[PBEsol] Mg3Be13N11 (P63/mmc): modulus of rigidity = 150 GPa, elastic modulus (E) = 360 GPa